Relaxed structures from a DFT study of an ordered monolayer of the alkene C14H28 (Si-H* + R-CH=CH2 → Si-CH2CH2R*, R = dodecyl) on Si(111), with one H on each top Si atom

They can include metastable forms, forms that only their symmetry keeps from distorting, and reference structures, such as a clean host or a free molecule. Many lattices were held, and may come from another functional. Learned potentials proposed many of the starting structures, and made any amorphous part.

A slab (28 C, 62 H and 18 Si atoms), relaxed in rev-vdW-DF2 with the first 9 atoms held:
108
Lattice="-5.7655 3.3287 0 -5.7655 -3.3287 0 0 0 48" pbc="T T F"
H -3.844 -2.219 1
H -5.766 1.11 1
H -1.922 1.11 1
Si -3.844 -2.219 2.496
Si -5.766 1.11 2.496
Si -1.922 1.11 2.496
Si -7.687 0 3.28
Si -3.844 0 3.28
Si 0 0 3.28
Si -7.681 0.002 5.636
Si -3.842 -0.001 5.636
Si -0.006 0.003 5.639
Si -9.608 -1.105 6.411
Si -5.76 -1.107 6.44
Si -1.926 -1.112 6.443
Si -5.751 -1.114 8.802
Si -7.695 2.201 8.806
Si -3.864 2.228 8.758
Si -1.933 1.115 9.531
Si -9.609 1.098 9.617
Si -5.766 1.099 9.579
H -7.699 -2.184 11.043
C -9.645 0.957 11.534
C -5.617 1.274 11.476
H -4.532 1.362 11.677
H -6.013 2.284 11.699
H -4.944 -2.506 11.811
H -9.168 -0.011 11.78
H -2.192 -1.155 12.178
H -3.71 -0.295 12.183
H -5.79 -0.727 12.337
H -7.296 0.165 12.344
C -3.261 -1.273 12.41
C -6.212 0.279 12.484
C -3.445 -1.603 13.895
C -5.89 0.815 13.88
H -4.798 0.961 13.928
H -6.295 1.839 13.935
H -4.525 -1.728 14.089
H -8.775 0.728 14.083
H -1.78 -0.471 14.731
H -3.291 0.404 14.732
C -2.863 -0.6 14.899
C -6.329 0.056 15.137
H -5.904 -0.963 15.158
H -7.424 -0.084 15.159
H -4.782 0.992 16.301
H -6.292 1.862 16.302
C -3.102 -1.013 16.353
C -5.873 0.845 16.367
H -4.184 -1.136 16.525
H -8.436 1.316 16.526
H -1.447 0.095 17.221
H -2.966 0.974 17.22
C -2.536 -0.033 17.383
C -6.202 0.271 17.746
H -5.77 -0.742 17.858
H -7.296 0.136 17.859
H -4.587 1.331 18.706
H -6.098 2.2 18.708
C -2.786 -0.468 18.828
C -5.671 1.194 18.847
H -3.869 -0.594 18.993
H -8.122 1.86 18.992
H -1.133 0.634 19.697
H -2.654 1.514 19.698
C -2.222 0.506 19.863
C -5.933 0.732 20.28
H -5.497 -0.274 20.44
H -7.022 0.604 20.442
H -4.287 1.84 21.137
H -5.798 2.712 21.138
C -2.469 0.076 21.309
C -5.368 1.712 21.311
H -2.038 -0.925 21.476
H -3.55 -0.051 21.478
H -6.578 -2.146 22.161
H -8.099 -1.266 22.161
C -1.901 1.058 22.334
C -5.602 1.303 22.765
H -5.164 0.301 22.946
H -6.688 1.179 22.946
H -9.711 -0.898 23.577
H -11.225 -0.028 23.58
C -2.141 0.641 23.785
C -5.024 2.306 23.766
H -1.71 -0.357 23.959
H -3.222 0.517 23.958
H -6.249 -1.573 24.624
H -7.77 -0.695 24.625
C -7.335 -1.698 24.802
C -5.244 1.92 25.229
H -4.804 0.921 25.42
H -6.328 1.795 25.422
H -5.096 -2.731 26.013
H -9.348 -0.271 26.009
C -10.423 -0.393 26.212
C -7.572 -2.112 26.255
H -1.376 0.218 26.422
H -2.887 1.092 26.425
H -5.908 -1.009 27.144
H -7.444 -0.121 27.148
C -6.998 -1.123 27.269
C -4.87 2.561 27.678
H -4.407 1.589 27.915
H -5.942 2.475 27.92
H -7.184 -1.449 28.304
H -10.2 -0.016 28.355
